Simulation summary

crystal, space group, system, functional, remark, result
Hf5NbFe4, P4/mmm, -, N12, doubtful, DOS within ~0.2 eV of EF 0.552 states/eV per atom
Ta3WMo2N4, P4mm, -, r2SCAN meta-GGA, -, DOS within ~0.4 eV of EF 0.303 states/eV per atom
Sr2LuWO6, C2/m, "neutral Sr interstitial, 30-atom cell", EV93, -, DOS within ~0.4 eV of EF 0.407 states/eV per atom
TaAu4(110), I4/mmm, 8.2 Å thick film, r2SCAN meta-GGA, -, DOS within ~0.2 eV of EF 0.559 states/eV per atom
V4CuTe8(001), F-43m, 16.1 Å thick film, r2SCAN meta-GGA, -, net spin moment 0.49 μB/atom
CoSeBr, C2/m, "sheet, 1 layer", PBEsol+DMFT, -, max. long-lived d moment (PM state) 0.000 μB; largest unscreened (instantaneous) d-shell local moment 1.327 μB
MgPtO3, R3c, -, DFT (PBEsol), -, average electron effective mass 2.11 m_0
Pt4S3Se5, -, "v(S) (q = 0) (site 2 of 3) in a sheet, pure-element reservoirs, 36-atom supercell", r2SCAN meta-GGA, -, E_form 2.20 eV